1. Ti2MnSi2 (space group #71): DFT (r2SCAN) absorption of a small sphere in water (400 to 700 nm) 15 μm²/μm³, absorption of a small sphere in water (700 to 1350 nm) 5.3 μm²/μm³